1. Hf3ZrCN2 (R3m), +3% uniaxial strain along [11-20]: DFT-PBEsol mean ε_trans -0.707 %